First-principles data

In4Ga5Sn (P4/nmm)
functional: r2SCAN
avg. Bader vol. (In): 25.2 Å³
avg. Bader vol. (Ga): 20.1 Å³
avg. Bader vol. (Sn): 29.2 Å³